DFT results

C12H11BrO4 (P-1); r2SCAN+rVV10; computed band gap 2.06 eV
BaLa3Mn4O10 (Cc); r2SCAN+U; computed band gap 0.76 eV